Relaxed structures from a DFT study of atomic H adsorbed on Si-terminated MnP-type RhSi(011) (axes b < a < c) precovered with 20.2 Rh per nm²

They can include metastable forms and reference structures, such as a clean host or a free molecule. Learned potentials proposed many of the starting structures, and made any amorphous part.

A slab (HRh80Si48), relaxed in rev-vdW-DF2 with the first 48 atoms held:
129
Lattice="13.2151 0 0 -5.5688 11.9845 0 0 0 25" pbc="T T F"
Si 12.645 1.027 6
Si 5.431 1.414 6
Si 7.949 4.023 6
Si 0.735 4.41 6
Si 3.253 7.019 6
Si 9.255 7.406 6
Si -1.443 10.016 6
Si 4.559 10.403 6
Rh 10.353 0.718 6.726
Rh 1.421 2.201 6.726
Rh 5.657 3.714 6.726
Rh 9.94 5.197 6.726
Rh 0.961 6.71 6.726
Rh 5.244 8.194 6.726
Rh -3.735 9.707 6.726
Rh 0.548 11.19 6.726
Rh 3.475 0.243 6.992
Rh 7.711 1.756 6.992
Rh -1.221 3.239 6.992
Rh 3.015 4.752 6.992
Rh 7.298 6.235 6.992
Rh -1.681 7.748 6.992
Rh 2.602 9.231 6.992
Rh 6.838 10.744 6.992
Si 3.701 2.543 7.718
Si 9.702 2.93 7.718
Si -0.995 5.539 7.718
Si 5.006 5.926 7.718
Si 7.524 8.535 7.718
Si 0.31 8.922 7.718
Si 2.828 11.531 7.718
Si -4.386 11.918 7.718
Si 0.161 2.173 8.795
Si 6.162 2.559 8.795
Si 8.68 5.169 8.795
Si 1.466 5.556 8.795
Si 3.984 8.165 8.795
Si -3.23 8.552 8.795
Si -0.712 11.161 8.795
Si 5.289 11.548 8.795
Rh 6.848 0.35 9.521
Rh 11.084 1.863 9.521
Rh 2.152 3.346 9.521
Rh 6.388 4.859 9.521
Rh -2.544 6.343 9.521
Rh 1.692 7.856 9.521
Rh 5.975 9.339 9.521
Rh -3.004 10.852 9.521
Rh 4.215 1.393 9.738
Rh 3.767 5.935 9.739
Rh 8.445 2.934 9.776
Rh -0.461 4.41 9.787
Rh 8.044 7.399 9.761
Rh -0.941 8.912 9.769
Rh 3.366 10.405 9.788
Rh 7.585 11.925 9.784
Si 9.096 0.746 10.54
Si 1.964 1.086 10.527
Si 4.414 3.714 10.507
Si 8.227 9.714 10.549
Si 10.472 4.065 10.556
Si -0.293 6.725 10.556
Si 5.777 7.067 10.563
Si 1.107 10.047 10.555
Si 5.573 0.333 11.518
Si 2.263 6.789 11.541
Si 11.636 0.74 11.574
Si 0.953 3.362 11.629
Si 6.845 3.719 11.574
Si 9.401 6.333 11.569
Si 4.773 9.347 11.594
Si -2.502 9.669 11.574
Rh 2.972 4.613 12.159
Rh -2.279 11.976 12.209
Rh 7.588 1.534 12.27
Rh -1.395 3.057 12.278
Rh 7.14 6.063 12.275
Rh -1.79 7.491 12.308
Rh 2.486 9.114 12.319
Rh 6.792 10.561 12.303
Rh -0.261 9.959 12.442
Rh 0.676 1.141 12.477
Rh 4.845 2.459 12.455
Rh 9.097 4.02 12.482
Rh 0.246 5.483 12.48
Rh 4.508 7.086 12.54
Rh 8.757 8.488 12.491
Rh 4.093 11.54 12.472
Si 9.619 1.992 13.631
Si -1.835 4.993 13.636
Si 0.138 7.971 13.749
Si 6.715 8.008 13.736
Si -4.409 11.05 13.687
Si 2.082 11.047 13.733
Rh 5.673 0.194 13.863
Rh 6.489 3.932 13.886
Rh 2.128 6.842 13.897
Rh 11.589 0.756 13.983
Si 3 1.579 13.966
Rh 1.515 3.367 14.036
Si 4.364 4.92 14.037
Rh 9.467 6.258 13.968
Rh 4.878 9.394 14.004
Rh -2.564 9.715 14.009
Rh 7.647 1.722 15.031
Rh -0.865 3.035 14.979
Rh 6.982 10.642 15.107
Rh 0.852 0.898 15.227
Rh 8.622 4.041 15.236
Rh 0.103 5.376 15.185
Rh 7.044 6.182 15.212
Rh -1.651 7.447 15.193
Rh 8.621 8.324 15.248
Rh 2.538 9.256 15.195
Rh 3.873 11.577 15.219
Rh 4.995 2.209 15.26
Rh 4.344 6.975 15.305
Rh -0.282 9.765 15.282
Rh -1.922 11.948 15.532
Rh 2.615 5.091 15.755
Rh 10.172 2.112 15.9
Rh 10.866 4.912 15.933
Rh 0.875 7.569 16.131
Rh 1.376 11.504 16.081
Rh 5.168 4.574 16.236
Rh 6.191 8.473 16.156
Rh -3.886 10.541 16.2
Rh 2.69 2.484 16.26
H 3.495 4.079 16.993

A slab (HRh80Si48), relaxed in rev-vdW-DF2 with the first 48 atoms held:
129
Lattice="13.2151 0 0 -5.5688 11.9845 0 0 0 25" pbc="T T F"
Si 12.645 1.027 6
Si 5.431 1.414 6
Si 7.949 4.023 6
Si 0.735 4.41 6
Si 3.253 7.019 6
Si 9.255 7.406 6
Si -1.443 10.016 6
Si 4.559 10.403 6
Rh 10.353 0.718 6.726
Rh 1.421 2.201 6.726
Rh 5.657 3.714 6.726
Rh 9.94 5.197 6.726
Rh 0.961 6.71 6.726
Rh 5.244 8.194 6.726
Rh -3.735 9.707 6.726
Rh 0.548 11.19 6.726
Rh 3.475 0.243 6.992
Rh 7.711 1.756 6.992
Rh -1.221 3.239 6.992
Rh 3.015 4.752 6.992
Rh 7.298 6.235 6.992
Rh -1.681 7.748 6.992
Rh 2.602 9.231 6.992
Rh 6.838 10.744 6.992
Si 3.701 2.543 7.718
Si 9.702 2.93 7.718
Si -0.995 5.539 7.718
Si 5.006 5.926 7.718
Si 7.524 8.535 7.718
Si 0.31 8.922 7.718
Si 2.828 11.531 7.718
Si -4.386 11.918 7.718
Si 0.161 2.173 8.795
Si 6.162 2.559 8.795
Si 8.68 5.169 8.795
Si 1.466 5.556 8.795
Si 3.984 8.165 8.795
Si -3.23 8.552 8.795
Si -0.712 11.161 8.795
Si 5.289 11.548 8.795
Rh 6.848 0.35 9.521
Rh 11.084 1.863 9.521
Rh 2.152 3.346 9.521
Rh 6.388 4.859 9.521
Rh -2.544 6.343 9.521
Rh 1.692 7.856 9.521
Rh 5.975 9.339 9.521
Rh -3.004 10.852 9.521
Rh 4.229 1.408 9.77
Rh 8.451 2.93 9.769
Rh -0.468 4.404 9.773
Rh 3.754 5.928 9.771
Rh 8.053 7.401 9.771
Rh -0.941 8.921 9.772
Rh 3.356 10.397 9.771
Rh 7.579 11.92 9.77
Si 9.094 0.738 10.546
Si 1.97 1.068 10.548
Si 4.396 3.736 10.545
Si 5.793 7.06 10.546
Si 8.221 9.728 10.546
Si 10.489 4.063 10.552
Si -0.3 6.73 10.553
Si 1.097 10.054 10.552
Si 5.604 0.332 11.563
Si 11.6 0.739 11.564
Si 0.909 3.338 11.565
Si 6.9 3.726 11.561
Si 9.43 6.327 11.566
Si 2.204 6.731 11.565
Si 4.735 9.331 11.562
Si -2.489 9.722 11.566
Rh 3.319 0.067 12.291
Rh 7.613 1.534 12.285
Rh -1.376 3.068 12.298
Rh 2.921 4.537 12.286
Rh 7.141 6.056 12.287
Rh -1.778 7.531 12.303
Rh 2.453 9.062 12.295
Rh 6.746 10.531 12.285
Rh 0.624 1.034 12.459
Rh 4.933 2.494 12.45
Rh 9.138 4.025 12.46
Rh 0.24 5.499 12.468
Rh 4.448 7.029 12.459
Rh 8.758 8.489 12.454
Rh -0.25 10.014 12.465
Rh 4.066 11.492 12.458
Si 2.934 2.036 13.738
Si 9.541 2.007 13.748
Si 4.848 5.019 13.747
Si 6.763 8.001 13.743
Si -4.536 10.997 13.741
Si 2.07 11.021 13.747
Si -1.745 5.023 13.767
Si 0.134 7.997 13.77
Rh 5.699 0.26 13.948
Rh 11.489 0.791 13.948
Rh 6.777 3.784 13.942
Rh 9.53 6.25 13.948
Rh 2.093 6.796 13.946
Rh 4.85 9.255 13.943
Rh 1.002 3.266 13.95
Rh -2.599 9.772 13.951
Rh 3.365 0.163 15.141
Rh 2.538 9.148 15.146
Rh 0.542 0.851 15.227
Rh 7.657 1.637 15.16
Rh 4.804 2.34 15.231
Rh -1.306 3.135 15.154
Rh 9.022 3.849 15.231
Rh 2.969 4.637 15.154
Rh 7.205 6.145 15.161
Rh 4.35 6.849 15.241
Rh -1.745 7.642 15.203
Rh 8.627 8.335 15.233
Rh -0.349 9.861 15.234
Rh 6.806 10.624 15.157
Rh 3.95 11.328 15.242
Rh 0.128 5.325 15.267
Rh 10.113 1.637 16.128
Rh 2.337 2.384 16.135
Rh 5.421 4.618 16.13
Rh -2.377 5.318 16.141
Rh 0.752 7.662 16.136
Rh 6.161 8.368 16.133
Rh -3.959 10.608 16.136
Rh 1.476 11.352 16.126
H -0.857 6.579 16.499

A slab (HRh80Si48), relaxed in rev-vdW-DF2 with the first 48 atoms held:
129
Lattice="13.2151 0 0 -5.5688 11.9845 0 0 0 25" pbc="T T F"
Si 12.645 1.027 6
Si 5.431 1.414 6
Si 7.949 4.023 6
Si 0.735 4.41 6
Si 3.253 7.019 6
Si 9.255 7.406 6
Si -1.443 10.016 6
Si 4.559 10.403 6
Rh 10.353 0.718 6.726
Rh 1.421 2.201 6.726
Rh 5.657 3.714 6.726
Rh 9.94 5.197 6.726
Rh 0.961 6.71 6.726
Rh 5.244 8.194 6.726
Rh -3.735 9.707 6.726
Rh 0.548 11.19 6.726
Rh 3.475 0.243 6.992
Rh 7.711 1.756 6.992
Rh -1.221 3.239 6.992
Rh 3.015 4.752 6.992
Rh 7.298 6.235 6.992
Rh -1.681 7.748 6.992
Rh 2.602 9.231 6.992
Rh 6.838 10.744 6.992
Si 3.701 2.543 7.718
Si 9.702 2.93 7.718
Si -0.995 5.539 7.718
Si 5.006 5.926 7.718
Si 7.524 8.535 7.718
Si 0.31 8.922 7.718
Si 2.828 11.531 7.718
Si -4.386 11.918 7.718
Si 0.161 2.173 8.795
Si 6.162 2.559 8.795
Si 8.68 5.169 8.795
Si 1.466 5.556 8.795
Si 3.984 8.165 8.795
Si -3.23 8.552 8.795
Si -0.712 11.161 8.795
Si 5.289 11.548 8.795
Rh 6.848 0.35 9.521
Rh 11.084 1.863 9.521
Rh 2.152 3.346 9.521
Rh 6.388 4.859 9.521
Rh -2.544 6.343 9.521
Rh 1.692 7.856 9.521
Rh 5.975 9.339 9.521
Rh -3.004 10.852 9.521
Rh 4.226 1.409 9.767
Rh 8.452 2.932 9.772
Rh -0.466 4.403 9.772
Rh 3.756 5.928 9.771
Rh 8.051 7.4 9.772
Rh -0.94 8.924 9.769
Rh 3.358 10.399 9.773
Rh 7.58 11.918 9.766
Si 9.094 0.74 10.549
Si 4.397 3.733 10.547
Si 10.491 4.062 10.549
Si -0.298 6.731 10.544
Si 8.219 9.729 10.546
Si 1.097 10.057 10.547
Si 1.966 1.063 10.557
Si 5.792 7.061 10.55
Si 5.606 0.345 11.562
Si 11.608 0.73 11.564
Si 0.911 3.321 11.566
Si 6.9 3.733 11.563
Si 9.425 6.332 11.559
Si 2.205 6.726 11.562
Si 4.734 9.328 11.575
Si -2.491 9.723 11.562
Rh 3.331 0.069 12.287
Rh 7.615 1.542 12.293
Rh -1.375 3.06 12.294
Rh 2.919 4.537 12.287
Rh 7.14 6.065 12.298
Rh -1.776 7.528 12.277
Rh 2.446 9.058 12.289
Rh 6.74 10.519 12.286
Rh 0.631 1.013 12.484
Rh 4.933 2.504 12.462
Rh 9.141 4.031 12.457
Rh 0.239 5.49 12.451
Rh 4.443 7.032 12.462
Rh 8.757 8.495 12.46
Rh -0.247 10.025 12.459
Rh 4.063 11.488 12.457
Si 2.933 2.008 13.746
Si 9.552 2.02 13.749
Si -1.757 5.021 13.741
Si 4.847 5.01 13.744
Si 2.052 11.021 13.728
Si 0.139 8.012 13.751
Si 6.765 8.031 13.753
Si -4.64 10.941 13.839
Rh 5.693 0.268 13.949
Rh 11.485 0.79 13.946
Rh 1.013 3.261 13.946
Rh 6.79 3.789 13.947
Rh 9.53 6.262 13.94
Rh 2.083 6.795 13.94
Rh -2.621 9.805 13.927
Rh 4.827 9.255 13.968
Rh 7.219 6.142 15.144
Rh 2.482 9.162 15.144
Rh 3.368 0.161 15.168
Rh 0.531 0.892 15.234
Rh 7.672 1.633 15.156
Rh 4.813 2.344 15.241
Rh -1.313 3.158 15.156
Rh 9.053 3.855 15.234
Rh 2.964 4.65 15.157
Rh 0.118 5.34 15.23
Rh 4.343 6.854 15.227
Rh -1.752 7.655 15.154
Rh 8.647 8.33 15.242
Rh -0.381 9.862 15.239
Rh 3.906 11.348 15.238
Rh 6.697 10.691 15.317
Rh 10.128 1.633 16.135
Rh 2.353 2.395 16.133
Rh 5.422 4.637 16.122
Rh -2.351 5.386 16.122
Rh 0.703 7.632 16.12
Rh 6.163 8.331 16.133
Rh 1.435 11.368 16.133
Rh -4 10.624 16.171
H 7.515 10.843 16.82

A slab (HRh80Si48), relaxed in rev-vdW-DF2 with the first 48 atoms held:
129
Lattice="13.2151 0 0 -5.5688 11.9845 0 0 0 25" pbc="T T F"
Si 12.645 1.027 6
Si 5.431 1.414 6
Si 7.949 4.023 6
Si 0.735 4.41 6
Si 3.253 7.019 6
Si 9.255 7.406 6
Si -1.443 10.016 6
Si 4.559 10.403 6
Rh 10.353 0.718 6.726
Rh 1.421 2.201 6.726
Rh 5.657 3.714 6.726
Rh 9.94 5.197 6.726
Rh 0.961 6.71 6.726
Rh 5.244 8.194 6.726
Rh -3.735 9.707 6.726
Rh 0.548 11.19 6.726
Rh 3.475 0.243 6.992
Rh 7.711 1.756 6.992
Rh -1.221 3.239 6.992
Rh 3.015 4.752 6.992
Rh 7.298 6.235 6.992
Rh -1.681 7.748 6.992
Rh 2.602 9.231 6.992
Rh 6.838 10.744 6.992
Si 3.701 2.543 7.718
Si 9.702 2.93 7.718
Si -0.995 5.539 7.718
Si 5.006 5.926 7.718
Si 7.524 8.535 7.718
Si 0.31 8.922 7.718
Si 2.828 11.531 7.718
Si -4.386 11.918 7.718
Si 0.161 2.173 8.795
Si 6.162 2.559 8.795
Si 8.68 5.169 8.795
Si 1.466 5.556 8.795
Si 3.984 8.165 8.795
Si -3.23 8.552 8.795
Si -0.712 11.161 8.795
Si 5.289 11.548 8.795
Rh 6.848 0.35 9.521
Rh 11.084 1.863 9.521
Rh 2.152 3.346 9.521
Rh 6.388 4.859 9.521
Rh -2.544 6.343 9.521
Rh 1.692 7.856 9.521
Rh 5.975 9.339 9.521
Rh -3.004 10.852 9.521
Rh 4.228 1.408 9.771
Rh 8.452 2.931 9.768
Rh -0.465 4.406 9.771
Rh 3.755 5.925 9.767
Rh 8.05 7.401 9.77
Rh -0.94 8.924 9.772
Rh 3.357 10.397 9.772
Rh 7.579 11.92 9.772
Si 9.095 0.739 10.544
Si 4.395 3.736 10.549
Si 10.491 4.064 10.546
Si -0.298 6.732 10.55
Si 8.219 9.727 10.548
Si 1.099 10.055 10.549
Si 1.969 1.069 10.55
Si 5.79 7.057 10.555
Si 5.603 0.34 11.562
Si 11.598 0.735 11.562
Si 0.913 3.336 11.572
Si 6.903 3.729 11.557
Si 9.429 6.336 11.562
Si 2.213 6.723 11.566
Si 4.737 9.324 11.57
Si -2.492 9.724 11.563
Rh 3.318 0.072 12.295
Rh 7.618 1.537 12.279
Rh -1.377 3.065 12.289
Rh 2.923 4.533 12.292
Rh 7.148 6.058 12.291
Rh -1.775 7.534 12.291
Rh 2.45 9.052 12.29
Rh 6.743 10.53 12.291
Rh 0.621 1.036 12.461
Rh 4.938 2.499 12.457
Rh 9.145 4.032 12.455
Rh 0.242 5.493 12.457
Rh 4.451 7.022 12.475
Rh 8.753 8.493 12.461
Rh -0.25 10.025 12.458
Rh 4.061 11.484 12.453
Si 2.947 2.041 13.748
Si -1.761 5.023 13.739
Si 6.753 7.995 13.749
Si 2.063 11.011 13.74
Si 9.529 2.019 13.754
Si 4.811 5.009 13.808
Si 0.156 8.015 13.752
Si -4.545 11.007 13.751
Rh 5.707 0.269 13.947
Rh 11.474 0.803 13.94
Rh 6.78 3.799 13.926
Rh 9.523 6.256 13.945
Rh 2.088 6.785 13.948
Rh -2.605 9.782 13.944
Rh 1.008 3.257 13.961
Rh 4.836 9.254 13.957
Rh 3.384 0.155 15.144
Rh 0.514 0.862 15.236
Rh 7.645 1.659 15.166
Rh 4.814 2.341 15.244
Rh -1.325 3.162 15.154
Rh 9.027 3.865 15.237
Rh 2.919 4.653 15.232
Rh 0.099 5.347 15.24
Rh 7.213 6.147 15.173
Rh -1.726 7.63 15.157
Rh 8.64 8.335 15.233
Rh 2.502 9.152 15.16
Rh -0.346 9.851 15.236
Rh 6.784 10.645 15.161
Rh 3.931 11.335 15.232
Rh 4.328 6.893 15.282
Rh 10.105 1.637 16.125
Rh 2.337 2.347 16.138
Rh -2.373 5.375 16.133
Rh 0.722 7.627 16.137
Rh 6.184 8.386 16.132
Rh -3.974 10.623 16.125
Rh 1.464 11.376 16.13
Rh 5.429 4.623 16.154
H 3.858 5.599 16.536

A slab (HRh80Si48), relaxed in rev-vdW-DF2 with the first 48 atoms held:
129
Lattice="13.2151 0 0 -5.5688 11.9845 0 0 0 25" pbc="T T F"
Si 12.645 1.027 6
Si 5.431 1.414 6
Si 7.949 4.023 6
Si 0.735 4.41 6
Si 3.253 7.019 6
Si 9.255 7.406 6
Si -1.443 10.016 6
Si 4.559 10.403 6
Rh 10.353 0.718 6.726
Rh 1.421 2.201 6.726
Rh 5.657 3.714 6.726
Rh 9.94 5.197 6.726
Rh 0.961 6.71 6.726
Rh 5.244 8.194 6.726
Rh -3.735 9.707 6.726
Rh 0.548 11.19 6.726
Rh 3.475 0.243 6.992
Rh 7.711 1.756 6.992
Rh -1.221 3.239 6.992
Rh 3.015 4.752 6.992
Rh 7.298 6.235 6.992
Rh -1.681 7.748 6.992
Rh 2.602 9.231 6.992
Rh 6.838 10.744 6.992
Si 3.701 2.543 7.718
Si 9.702 2.93 7.718
Si -0.995 5.539 7.718
Si 5.006 5.926 7.718
Si 7.524 8.535 7.718
Si 0.31 8.922 7.718
Si 2.828 11.531 7.718
Si -4.386 11.918 7.718
Si 0.161 2.173 8.795
Si 6.162 2.559 8.795
Si 8.68 5.169 8.795
Si 1.466 5.556 8.795
Si 3.984 8.165 8.795
Si -3.23 8.552 8.795
Si -0.712 11.161 8.795
Si 5.289 11.548 8.795
Rh 6.848 0.35 9.521
Rh 11.084 1.863 9.521
Rh 2.152 3.346 9.521
Rh 6.388 4.859 9.521
Rh -2.544 6.343 9.521
Rh 1.692 7.856 9.521
Rh 5.975 9.339 9.521
Rh -3.004 10.852 9.521
Rh 4.229 1.409 9.771
Rh 8.451 2.929 9.774
Rh -0.468 4.405 9.77
Rh 3.755 5.928 9.769
Rh 8.053 7.401 9.771
Rh -0.94 8.922 9.77
Rh 3.355 10.397 9.771
Rh 7.577 11.921 9.773
Si 1.969 1.068 10.547
Si 4.397 3.735 10.547
Si -0.298 6.729 10.549
Si 5.795 7.06 10.547
Si 8.22 9.728 10.547
Si 9.094 0.738 10.553
Si 10.491 4.06 10.55
Si 1.098 10.055 10.551
Si 5.606 0.337 11.561
Si 11.591 0.735 11.574
Si 0.91 3.341 11.561
Si 6.901 3.729 11.561
Si 9.43 6.325 11.565
Si 2.205 6.73 11.563
Si 4.732 9.327 11.563
Si -2.489 9.718 11.562
Rh 3.316 0.062 12.286
Rh 7.619 1.538 12.3
Rh -1.373 3.063 12.294
Rh 2.925 4.542 12.286
Rh 7.142 6.062 12.292
Rh -1.778 7.529 12.287
Rh 2.446 9.059 12.3
Rh 6.744 10.525 12.292
Rh 0.621 1.034 12.457
Rh 4.934 2.496 12.454
Rh 9.142 4.024 12.462
Rh 0.236 5.498 12.465
Rh 4.444 7.027 12.454
Rh 8.763 8.487 12.452
Rh -0.252 10.021 12.459
Rh 4.067 11.481 12.465
Si 2.943 2.002 13.748
Si 4.859 5.016 13.74
Si 0.154 8.005 13.745
Si 6.766 8.041 13.736
Si -4.527 11.01 13.739
Si 9.532 2.013 13.767
Si -1.757 4.989 13.765
Si 2.08 11.03 13.762
Rh 5.702 0.259 13.94
Rh 1.033 3.262 13.936
Rh 6.791 3.787 13.943
Rh 2.095 6.783 13.945
Rh 4.822 9.251 13.948
Rh -2.601 9.772 13.948
Rh 11.48 0.805 13.963
Rh 9.536 6.249 13.951
Rh 7.189 6.16 15.13
Rh 2.504 9.14 15.147
Rh 6.81 10.615 15.145
Rh 3.391 0.147 15.168
Rh 0.535 0.851 15.237
Rh 7.646 1.648 15.17
Rh 4.812 2.337 15.235
Rh -1.246 3.143 15.19
Rh 9.033 3.869 15.234
Rh 2.984 4.63 15.155
Rh 0.133 5.337 15.241
Rh 4.356 6.846 15.231
Rh -1.716 7.62 15.157
Rh 8.634 8.33 15.233
Rh -0.345 9.844 15.235
Rh 3.964 11.318 15.277
Rh 10.132 1.698 16.149
Rh 2.342 2.374 16.13
Rh 5.435 4.617 16.128
Rh -2.341 5.346 16.132
Rh 0.734 7.623 16.132
Rh 6.16 8.369 16.134
Rh -3.96 10.607 16.133
Rh 1.464 11.355 16.132
H 9.478 0.144 16.817
